Computed values

Task: estimate the r²SCAN result for digallium pentatelluride (Ga2Te5) (I4/m).
Answer: E_f -0.30 eV atom⁻¹

Task: estimate the SCAN result for Ta2Hf2MoP5 (P-6m2) (remark: doubtful: it includes the strain energy of another functional's geometry).
Answer: E_f -0.95 eV atom⁻¹

Task: estimate the r2SCAN+D3(BJ)-ATM result for CaBi2TiO6 (R3).
Answer: E_f -2.34 eV atom⁻¹

Q: What does PET-OMat-S+D3(BJ) (machine-learned potential) give for stannite copper cadmium germanium selenide (I-42m)?
A: The E_f is -0.28 eV atom⁻¹.

Task: estimate the r²SCAN result for Au5Ni (P4/mmm).
Answer: E_f 0.04 eV atom⁻¹

Task: estimate the PET-OMAD-S+D3(BJ) (machine-learned potential) result for Al6P2As3Sb (Pmm2).
Answer: E_f -0.34 eV atom⁻¹

Q: What does r²SCAN give for CsSrBiBr6 (P312)?
A: The E_f is -1.77 eV atom⁻¹.

Task: estimate the PET-MAD-S 1.6 (machine-learned potential) result for PbGe3Te8 (P422).
Answer: E_f 0.04 eV atom⁻¹

Q: What does LDA give for CdFe2SiP (I4mm) (remark: doubtful: it includes the strain energy of another functional's geometry)?
A: The E_f is -0.36 eV atom⁻¹.

Q: What does HSE give for ZrMoN (P4/nmm) (remark: doubtful: it includes the strain energy of another functional's geometry)?
A: The E_f is -1.22 eV atom⁻¹.

Q: What does optB86b-vdW give for Zn5InTe (P4/mmm)?
A: The E_f is 0.10 eV atom⁻¹.

Q: What does r2SCAN+SOC give for FrRbAg2Te2 (P-3m1)?
A: The E_f is -0.75 eV atom⁻¹.